DFT results

| compound | space group | system | method | density of electronic states g(E) within roughly 0.4 eV on either side of the Fermi level [states/eV per atom] | spin polarization ratio near the Fermi energy [%] | total spin moment ms of the cell [Bohr magnetons] | largest atomic spin magnetic moment [Bohr magnetons] |
|---|---|---|---|---|---|---|---|
| HfCo2 | Fd-3m | neutral Co-on-Hf antisite, 24-atom cell | SCAN | 0.714 | -32.05 | 19.78 | 1.790 |